DFT results

Hf3VMoC5 (#8) was studied in HSE06, where its calculated bandgap energy equals 0.00 eV.

CoAg7 (#225) (on the lattice of CoPd7) was studied in HSE12, where its calculated bandgap energy equals 0.00 eV.

Hg3Al2Se6 (#146) was studied in MACE-MPA-0 (machine-learned potential), where its elastic modulus C44 equals 13.47 GPa, its isotropic Poisson ratio (VRH) equals 0.293, its aggregate compressional wave velocity VP equals 2.807 km s⁻¹, its aggregate shear-wave velocity VS equals 1.520 km s⁻¹ and its Debye temperature from elastic constants equals 164.4 K.

Within HSE06, La2ScInO6 (#14) (at 3 GPa) is found to have a longest La–neighbour distance in the first coordination sphere of 2.939 Å and a volumetric change of -1.753 %.

Mg2Zn3S4Se (#44) was studied in HSE06, where its atomic volume equals 21.5 A^3/atom.

chromium nitride (CrN) (#194) (-2% uniaxial strain along [1-100]) was studied in LDA, where its calculated bandgap energy equals 0.00 eV.

MgPb3S4 (C2/m) was studied in rSCAN (remark: doubtful: it includes the strain energy of another functional's geometry), where its E_f equals -0.89 eV per atom.

Within rMS-RPBEl, Ba3CaTi4O10 (#139) is found to have a net magnetization of 0.05 μ_B/atom.